| Formula | System | Theory | Remark | Result |
|---|---|---|---|---|
| gaseous BMeF | name: fluoro(methyl)boron | ωB97M-V//ωB97X-D3(BJ) | - | ΔE for cation relaxation from the neutral equilibrium structure -1.50 eV; energy change of the anion on relaxation from the neutral geometry -0.22 eV |
| gaseous TiCpH | name: (cyclopentadienyl)hydridotitanium | ωB97M-V//ωB97X-D3(BJ) | - | ΔE for cation relaxation from the neutral equilibrium structure -0.13 eV |
| gaseous HfCl4(PMe3) | name: tetrachloro(trimethylphosphine)hafnium | ωB97M-V//ωB97X-D3(BJ) | - | ΔE for cation relaxation from the neutral equilibrium structure -0.99 eV; energy change of the anion on relaxation from the neutral geometry -0.45 eV |
| gaseous HfCl3(StBu) | name: (tert-butanethiolato)trichlorohafnium | ωB97M-V//ωB97X-D3(BJ) | - | ΔE for cation relaxation from the neutral equilibrium structure -0.40 eV; energy change of the anion on relaxation from the neutral geometry -0.28 eV |
| gaseous MoCl4(OH) | name: tetrachloro(hydroxo)molybdenum | ωB97M-V//ωB97X-D3(BJ) | - | ΔE for cation relaxation from the neutral equilibrium structure -0.34 eV; energy change of the anion on relaxation from the neutral geometry -0.38 eV |
| gaseous AsH2(NEtMe) | name: (ethylmethylamino)arsine | ωB97M-V//ωB97X-D3(BJ) | the ion is at best metastable | ΔE for cation relaxation from the neutral equilibrium structure -0.65 eV |
| gaseous dmae | name: 2-dimethylaminoethoxyl radical | ωB97M-V//ωB97X-D3(BJ) | - | cation energy change on optimisation from the neutral molecule's geometry (cation isomerises) -3.51 eV; energy change of the anion on relaxation from the neutral geometry -0.18 eV |
| gaseous Ir(C5Me5)(C2H4)2 | name: bis(ethylene)(pentamethylcyclopentadienyl)iridium | ωB97M-V//ωB97X-D3(BJ) | - | ΔE for cation relaxation from the neutral equilibrium structure -0.53 eV |
| gaseous CCl2I | name: dichloroiodomethyl radical | ωB97M-V//ωB97X-D3(BJ) | - | ΔE for cation relaxation from the neutral equilibrium structure -0.33 eV; energy change of the anion on relaxation from the neutral geometry -1.10 eV |
| gaseous guan | name: the neutral radical of the N,N'-diisopropyl-2-dimethylamidoguanidinato ligand | ωB97M-V//ωB97X-D3(BJ) | - | cation energy change on optimisation from the neutral molecule's geometry (cation isomerises) -2.82 eV; energy change of the anion on relaxation from the neutral geometry -0.19 eV |
| gaseous RuH(PF3)3 | name: hydridotris(trifluorophosphine)ruthenium | ωB97M-V//ωB97X-D3(BJ) | - | ΔE for cation relaxation from the neutral equilibrium structure -1.03 eV; energy change of the anion on relaxation from the neutral geometry -0.69 eV |
| gaseous CF2BrI | name: bromodifluoroiodomethane | ωB97M-V//ωB97X-D3(BJ) | - | ΔE for cation relaxation from the neutral equilibrium structure -0.29 eV; energy change of the anion on relaxation from the neutral geometry -1.12 eV |
| gaseous Nb(NMe2)3 | name: tris(dimethylamido)niobium | ωB97M-V//ωB97X-D3(BJ) | - | ΔE for cation relaxation from the neutral equilibrium structure -0.88 eV |
| gaseous Ga(OAc)2 | name: bis(acetato)gallium | ωB97M-V//ωB97X-D3(BJ) | - | ΔE for cation relaxation from the neutral equilibrium structure -1.70 eV; energy of the rearranged anion minimum relative to the vertically formed anion -1.07 eV |
| gaseous ZnFCl | name: chlorofluorozinc | ωB97M-V//ωB97X-D3(BJ) | - | ΔE for cation relaxation from the neutral equilibrium structure -0.14 eV; energy change of the anion on relaxation from the neutral geometry -0.79 eV |
| gaseous AlH3(AsH3) | name: (arsine)trihydridoaluminium | ωB97M-V//ωB97X-D3(BJ) | - | ΔE for cation relaxation from the neutral equilibrium structure -1.15 eV |
| gaseous BCl2(SMe) | name: dichloro(methanethiolato)borane | ωB97M-V//ωB97X-D3(BJ) | - | ΔE for cation relaxation from the neutral equilibrium structure -0.29 eV |
| gaseous BCl(AsH3) | name: (arsine)chloroboron | ωB97M-V//ωB97X-D3(BJ) | the neutral has a lower form | ΔE for cation relaxation from the neutral equilibrium structure -1.91 eV |
| gaseous TiOCl | name: chlorooxotitanium | ωB97M-V//ωB97X-D3(BJ) | - | ΔE for cation relaxation from the neutral equilibrium structure -0.65 eV; energy change of the anion on relaxation from the neutral geometry -0.11 eV |
| gaseous Ir(thd) | name: (2,2,6,6-tetramethyl-3,5-heptanedionato)iridium | ωB97M-V//ωB97X-D3(BJ) | - | ΔE for cation relaxation from the neutral equilibrium structure -0.03 eV |
| gaseous AlH3(C2H4) | name: (ethylene)trihydridoaluminium | ωB97M-V//ωB97X-D3(BJ) | - | cation energy change on optimisation from the neutral molecule's geometry (cation isomerises) -3.03 eV |
| gaseous CCl2Br | name: bromodichloromethyl radical | ωB97M-V//ωB97X-D3(BJ) | - | ΔE for cation relaxation from the neutral equilibrium structure -0.46 eV; energy change of the anion on relaxation from the neutral geometry -1.15 eV |
| gaseous NiOI | name: iodooxonickel | ωB97M-V//ωB97X-D3(BJ) | spin-contaminated; lacks the spin-orbit correction | cation energy change on optimisation from the neutral molecule's geometry (cation isomerises) -0.56 eV |
| gaseous SiBr2I2 | name: dibromodiiodosilane | ωB97M-V//ωB97X-D3(BJ) | - | cation energy change on optimisation from the neutral molecule's geometry (cation isomerises) -0.50 eV; energy change of the anion on relaxation from the neutral geometry -1.08 eV |
| gaseous MoH | name: molybdenum monohydride | ωB97M-V//ωB97X-D3(BJ) | - | ΔE for cation relaxation from the neutral equilibrium structure -0.02 eV |
| gaseous TaPhF4 | name: tetrafluoro(phenyl)tantalum | ωB97M-V//ωB97X-D3(BJ) | - | ΔE for cation relaxation from the neutral equilibrium structure -0.36 eV; energy change of the anion on relaxation from the neutral geometry -0.41 eV |
| gaseous Cu(nacnac)(PH3) | name: (N,N'-dimethyl-2,4-pentanediiminato)(phosphine)copper | ωB97M-V//ωB97X-D3(BJ) | - | ΔE for cation relaxation from the neutral equilibrium structure -0.12 eV |
| gaseous OsOCl4 | name: tetrachlorooxoosmium | ωB97M-V//ωB97X-D3(BJ) | - | ΔE for cation relaxation from the neutral equilibrium structure -0.08 eV; energy change of the anion on relaxation from the neutral geometry -0.69 eV |
| gaseous Ta(NEtMe) | name: (ethylmethylamido)tantalum | ωB97M-V//ωB97X-D3(BJ) | a ground state's spin is unsure; not a one-electron transition, so may not be a spectrum's first strong band | cation energy change on optimisation from the neutral molecule's geometry (cation isomerises) -0.18 eV |
| gaseous AlH3(NHMe2) | name: (dimethylamine)trihydridoaluminium | ωB97M-V//ωB97X-D3(BJ) | - | ΔE for cation relaxation from the neutral equilibrium structure -1.10 eV |
| gaseous TaHCl | name: chlorohydridotantalum | ωB97M-V//ωB97X-D3(BJ) | a ground state's spin is unsure | ΔE for cation relaxation from the neutral equilibrium structure -0.40 eV; energy change of the anion on relaxation from the neutral geometry -0.16 eV |
| gaseous MoH2F | name: fluorodihydridomolybdenum | ωB97M-V//ωB97X-D3(BJ) | - | cation energy change on optimisation from the neutral molecule's geometry (cation isomerises) -1.02 eV; energy change of the anion on relaxation from the neutral geometry -0.71 eV |